Simulation summary

rhombohedral ordered Al0.5In0.5GaS3 (#146) by rSCAN → electron effective mass m* 0.15 m₀
Hf2NbN3 (Immm), (001) surface, 9.5 Å film by GGA-PBEsol → vacuum work function 3.56 eV
cubic TiPtSi (#216), (110)-oriented surface, thickness t = 10.4 Å by GGA-PBE → mean nearest-neighbour distance 2.492 angstrom, extent of the slab's atomic coordinates along the surface normal 8.390 angstrom, shortest nearest-neighbor distance 2.418 angstrom
monoclinic Zn6S2Se3Te (#6), phosphorus at the selenium position (site 3 of 3), 1 of 6 replaced by r²SCAN → ΔE_sub 1.84 eV
1T-TiS2 (P-3m1), neutral S interstitial, under +1.5% of biaxial strain in the (0001) plane, 27-atom cell by PBE+D3(BJ) (remark: doubtful: the average over energy may be far from the value at the Fermi level itself, and can even change the other way) → mean density of states in a window of roughly ±0.4 eV centred on E_F 0.211 states/eV per atom
CdInAlS4, sheet by r²SCAN+D4 → calculated largest gap near E_F 1.453 eV, calculated energy of the lowest unoccupied state relative to the highest occupied state 1.453 eV
rhombohedral ordered In0.75Al0.25P0.75As0.25 (#160) by GGA-PBE → calculated largest gap near E_F 0.760 eV, calculated energy of the lowest unoccupied state relative to the highest occupied state 0.760 eV
fluorite-type PtSn2 (#225), (111)-oriented surface, thickness t = 7.4 Å by WC → mean density of states in a window of roughly ±0.2 eV centred on E_F 0.514 states/eV per atom
LaZn3Si2 (P6/mmm) by GGA-PBEsol → mean atomic volume 17.6 Å³ per atom
fluorite-type AuGa2, (110)-oriented surface, thickness t = 8.8 Å by PBE+D3 → vacuum work function 4.47 eV
monoclinic CdMnCl4 (#12) by DFT-LDA (remark: without LO-TO splitting) → highest optical phonon frequency at Γ 251 cm^-1
rhombohedral Cs2ZrBr3I3 (#160), neutral cesium-site vacancy (site 2 of 2), 36-atom cell, μ_i = μ_i(pure element) by r²SCAN → E_f 4.77 eV